Within r2SCAN+rVV10, the band of the Si-O stretch of OH bonded to Si (mixed with the bend of OH bonded to Si; motion of the slab's own bonds; 5 modes per cell) at the reacting site before the step O-H* + Hf(OMe)4 → O-Hf(OMe)3* + MeOH on OH-terminated α-cristobalite SiO2(101) with 4.9 single Si-OH groups per nm² (1.6 nm² per periodic cell) (remark: such values missed their lab check in r2SCAN+rVV10) is found to have an intensity-weighted ⟨ν̃_harm⟩ of 916 cm⁻¹ and a harmonic frequency ω of the deuterated analog (D for H) of 887 cm⁻¹.

An O atom (bonded to 2 Ga and 1 Zn; to 2 In, 1 Ga and 1 Zn without the defect; 1.83 Å from the defect) at an O vacancy holding one H (charge -1; as H on metal; the missing O was bonded to 1 In, 1 Ga and 2 Zn; nearest metals Zn at 1.6 Å, Zn at 1.9 Å, Ga at 2.2 Å, In at 2.6 Å and Ga at 3.0 Å) in amorphous InGaZnO4 (cooled at 3 K/ps) was studied in HSE06 on r2SCAN geometries (remark: such values missed their lab check; a learned potential made the glass; metals trap two of the electrons, and in HSE06 such forms are almost never as stable as charge +1; the sign means little, as η is near 1), where its ¹⁷O quadrupole coupling C_Q (eQV_zz/h) equals 3.15 MHz.

Within RPBE//rev-vdW-DF2, the reaction MoO2(acac)2(g) + 4 HCHO(g) → Mo(s) + 2 C2H2(g) + 10 CO(g) + 9 H2(g) (acac: acetylacetonate) (remark: this method missed its lab check, putting depositions too far uphill) is found to have an electronic energy of reaction of 14.52 eV, a ΔrG at 200 °C, pi = 1 bar for every gas of 1.50 eV, a ΔrG at 300 °C, pi = 1 bar for every gas of -0.74 eV and a ΔrG at 400 °C, pi = 1 bar for every gas of -2.98 eV.

Within DD-PBE0 on HSE06 geometries, N on the Si site (NSi) in beta-Si3N4 (space group P63/m, no. 176) (charge -2, spin 1/2, about C1 symmetry, nucleus: N with 2 N at 1.42 to 1.43 Å, part of the defect and with the most spin) is found to have an a_iso(¹⁴N) of 39.2 MHz, a ¹⁴N dipolar HFCC A_dip (A∥ = A_iso + 2A_dip) of 39.6 MHz, a CQ(¹⁴N) of 4.81 MHz and a spin-up minus spin-down electron count in the atom's Voronoi cell of 0.659 electrons.

A Ru substitutional on Hf (RuHf) in baddeleyite-type HfO2 (charge -3, spin 1/2, about C1 symmetry, nucleus: Hf with 7 O at 2.07 to 2.33 Å and 1 Ru at 2.67 Å, 2.67 Å from the atom with the most spin) was studied in DD-PBE0 on HSE06 geometries (remark: hardly checked against measurements for such a metal; this charge is never the stable one; the isotropic part lacks core polarization), where its ¹⁷⁷Hf isotropic hyperfine parameter a_iso equals -4.25 MHz and its ¹⁷⁷Hf dipolar HFC A_dip (A∥ = A_iso + 2A_dip) equals -0.40 MHz.

The reaction HfCl4 → HfCl3* + Cl* at a full inhibitor layer of diethyl sulfide (bound by Et2S → C2H5S* + C2H5*; 2.5 per nm²), less one molecule per cell, on bare ruthenium(0001) (A = 1.57 nm², P = 10 Pa) was studied in transition-state theory on r2SCAN+rVV10 (remark: not checked against measurements; an unconfirmed saddle; with estimated vibrations), where its Arrhenius activation energy of the reaction from the adsorbed state at 250 °C equals 0.29 eV, its log10 of the first-order pre-exponential factor for reaction of the adsorbed species in s⁻¹ at 250 °C equals 13.1, its log k (base 10, k in s⁻¹) for the surface reaction from the adsorbed state at 250 °C equals 10.3, its common logarithm of the rate coefficient for the reverse process (per second) at 250 °C equals 9.3 and its lg(rf / s⁻¹) per site, reverse reaction excluded, T = 250 °C equals 4.1.

A C atom (in C10H10Ni; bonded to H, 2 C and Ni; one of 8 alike) of reacted NiCp2 (inserted into a surface Si-Si bond) on Si(100)-(2×1), with one H on each dimer atom (coverage 0.85 per nm²) was studied in HSE06 ΔSCF on r2SCAN+rVV10 geometries (remark: not checked against measurements; other products may be lower), where its ΔBE(C 1s) vs. gas-phase CH4 (reference C bonded to 4 H) equals -1.56 eV.

Within transition-state theory on r2SCAN+rVV10, the reaction OH* + EtSH → SEt* + H2O (EtSH = ethanethiol) on amorphous Al2O3 with 7.2 OH per nm² (1.11 nm² cell, gas at 10 Pa) (remark: this method missed its lab check on sticking probabilities; an unconfirmed saddle; one patch of a glass that a learned potential made; other bonds change too; the slab has a lower form; with estimated vibrations) is found to have a log10 of the first-order pre-exponential factor for reaction of the adsorbed species in s⁻¹ at 250 °C of 12.1 and a log k (base 10, k in s⁻¹) for the surface reaction from the adsorbed state at 250 °C of 6.4.

Within r2SCAN+rVV10//rev-vdW-DF2, CH3Cl on Co/Si-terminated CoSi2(110) (remark: the same calculation in rev-vdW-DF2 missed its lab check on binding energies) is found to have a ΔG_ads (harmonic approximation, 200 °C, 10 Pa) of 0.48 eV, a ΔG_ads (harmonic approximation, 300 °C, 10 Pa) of 0.69 eV and a ΔG_ads (harmonic approximation, 400 °C, 10 Pa) of 0.91 eV.

cyclo[CCHCHCHCH]* → cyclo[CCCHCHCH]* + H* on Al/Co-terminated CoAl(110) was studied in RPBE//rev-vdW-DF2, where its barrier height from the adsorbed reactant to the transition state equals 0.31 eV.

the aqueous oxidation of the Ge-H bond of GeH(GeH3)2-H (a cluster model of germanium) by H2O2 (4 further explicit waters, etchant at 1 mol/L, one-step oxidation) was studied in ωB97M-V/SMD//B3LYP-D4 (remark: this method missed its lab check; probably too high, as this functional overestimates saddles with a long O-O bond), where its transition-state free energy at 25 °C referenced to infinitely separated reactants (Ge–O and H–O bonds formed, Ge–H and O–O bonds broken, 3 H transferred) equals 157.9 kJ/mol.

gaseous SiF3(O2CH) (name: trifluoro(formato)silane) was studied in ωB97M-V without VV10//ωB97X-D3(BJ) (remark: not checked against measurements), where its α_iso (static, electronic) equals 5.92 Å3.

indium-doped wurtzite AlN, 16.7% of cation sites, column-ordered along the c direction (Al40In8N48 supercell, cell shape and volume relaxed to zero stress) was studied in r2SCAN+rVV10 (remark: this method missed its lab check), where its basal-plane high-frequency permittivity ε∞,11, 3 ∥ c equals 4.59 and its ion-clamped dielectric constant parallel to c equals 4.79.

Within transition-state theory on HSE06-D3(BJ)//r2SCAN+rVV10, the reaction C5H13O3Si* + H2 → C5H14O3Si + H* at a full inhibitor layer of trimethoxy(propyl)silane (bound by Si(nPr)(OMe)3 + H* → SiC5H13O2* + CH4O; 2.0 per nm²) on amorphous TiO2 film surface with an areal OH density of 4.1/nm² (A = 1.46 nm², P = 10 Pa) (remark: r2SCAN+rVV10 missed its lab check on layers' densities and losses; one patch of a glass that a learned potential made; with estimated vibrations) is found to have an Arrhenius activation energy of the reaction from the adsorbed state at 250 °C of 1.83 eV, a log k (base 10, k in s⁻¹) for the surface reaction from the adsorbed state at 250 °C of -6.3, a common logarithm of the rate coefficient for the reverse process (per second) at 250 °C of 11.7, an Arrhenius activation energy for desorption of the gaseous product at 250 °C of 0.99 eV, a log10 of the rate coefficient for desorption of the gaseous product in s⁻¹ at 250 °C of 12.2 and a base-10 logarithm of the reactive sticking coefficient, 250 °C of -20.6.

an interstitial Cu solute atom in organically modified silicate glass (SiCOH) with two methyl groups to every three Si (in charge state -1, EF = (E_VBM + E_CBM)/2, averaged over the most favourable site per cell) was studied in HSE06 on r2SCAN geometries (remark: not checked against measurements; the glass is a bond-switching model), where its solution energy relative to a free Cu atom equals 1.13 eV.

Mg (space group Im-3m, no. 229) (monocrystalline with (001) top facet, current flow along [100], zero surface specularity) was studied in r2SCAN + a Boltzmann size-effect model (remark: not checked against measurements; the phonons aren't converged; the lattice has imaginary phonons at 295 K in one or more functionals), where its electrical resistivity at T = 295 K for a square cross-section interconnect line with 5 nm width equals 21.6 μΩ cm, its electrical resistivity at T = 295 K for a square cross-section interconnect line with 10 nm width equals 14.4 μΩ cm and its electrical resistivity at T = 295 K for a square cross-section interconnect line with 20 nm width equals 10.4 μΩ cm.

Within vdW-DF2, Sn(tBu)(NMe2)3 adsorbed on bare Cu(111) (non-dissociative adsorption, θ = 0.67 nm⁻²) (remark: partly dissociated, with a bond stretched by over 18%; at best metastable, as a reacted form is lower in r2SCAN+rVV10) is found to have a minimum Sn-Cu distance between adsorbate Sn and surface Cu of 2.75 Å.

the decomposition of chemisorbed or physisorbed CH3NCHC to surface-bound CH2NCHC and H on Co/Si-terminated CoSi(100) was studied in rev-vdW-DF2 (remark: this method missed its lab check), where its barrier height from the adsorbed reactant to the transition state equals 1.33 eV.

Within r2SCAN+rVV10, a freestanding Hf0.5Zr0.5O2 membrane with (100) faces and 6 cation layers, derived from the monoclinic P21/c polymorph (alternating Hf and Zr planes, 2 O adsorbed as peroxide on each surface per 27 Å² cell) (remark: not checked against measurements) is found to have an abs. IP polar displacement, cations vs. anions, film center of 0.025 Å and an absolute out-of-plane polar displacement of the cations with respect to the anions at mid-film of 0.000 Å.

Within optB88-vdW//rev-vdW-DF2, C40 VSi2 (space group P6222, no. 180) is found to have a ΔfH at T = 298 K within the harmonic approximation of -0.323 eV per atom.

polar orthorhombic (Pca21) ZrO2 with Y on 6.25% of the cation sites and Ta on 6.25% of the cation sites ((001) film at +2% biaxial strain, one quasi-random Zr28Y2Ta2O64 cell, lowest unconstrained path found for polarization reversal in 32 formula units) was studied in DFT-PBEsol (remark: not checked against measurements; the path passes a structure below both polar states; its saddle is one of uniform reversal), where its polarization reversal barrier equals 10.8 meV per formula unit.

Within r2SCAN+rVV10, the reaction AlHMe2 → AlMe2* + H* (dissociative adsorption) on adsorbate-free Ir(111) (in-plane supercell area 1.02 nm²) (remark: other bonds change too) is found to have a ZPE correction to the reaction energy, separated reactants → product of 0.09 eV.

one Zn atom on free-standing monolayer 1H-WSe2 with one Se vacancy in the upper face was studied in rev-vdW-DF2 on r2SCAN+rVV10 geometries (remark: not checked against measurements; a trap on the path costs more to leave), where its out-of-plane diffusion barrier across the sheet from the top side, from the landing site equals 4.01 eV and its out-of-plane diffusion barrier across the sheet from the bottom side, from the landing site equals 3.92 eV.

Within r2SCAN-D4//ωB97X-D3(BJ), the gas-phase ion-pair formation e⁻ + Zr(OMe)4(OH2) → Zr(OMe)3(OH2)⁺ + OCH3⁻ + e⁻ (remark: not checked against measurements) is found to have a 0 K thermochemical threshold energy of 7.83 eV.